Computed values

crystal  system  method  remark  result
amorphous HfO2 with 6.7 OH/nm²  reaction [CH3O3S]* + HfCp(NMe2)3 → NMe2* + [CH3O3S]Hf(C5H5)(NMe2)2* (HfCp(NMe2)3 = (cyclopentadienyl)tris(dimethylamido)hafnium) at a full inhibitor layer of methanesulfonic acid (bound by MeSO3H + OH* → CH3SO3* + H2O; 4.2 per nm²), 1.19 nm² supercell, gas pressure 10 Pa  transition-state theory on HSE06-D3(BJ)//r2SCAN+rVV10  not checked against measurements; from a constrained structure, not a true saddle; in the adsorbed product the ligand only bridges to the surface; one patch of a glass that a learned potential made; other bonds change too; the product can fall back, so it assumes a further step that takes 1 s; with estimated vibrations  log₁₀ of the net reaction rate per surface site (s⁻¹) at 150 °C, side reactions ignored -21.4; log₁₀ of the net reaction rate per surface site (s⁻¹) at 250 °C, side reactions ignored -18.7; log₁₀ of the net reaction rate per surface site (s⁻¹) at 350 °C, side reactions ignored -17.5
Cl on O's site in amorphous In-Ga-Zn oxide (In:Ga:Zn = 3:1:1)  at an O site originally bonded to In at 2.10 Å, In at 2.18 Å, In at 2.23 Å, In at 2.40 Å  DD-PBE0  a learned potential made the glass; not checked against measurements; one site in one model  ΔE_rxn of O vacancy filling (½Cl2 reference, charge 0 → +1, E_F = E_C, negative when favored) -2.28 eV; ΔE_rxn of O vacancy filling (½Cl2 reference, charge +2 → +1, E_F = E_C, negative when favored) -2.48 eV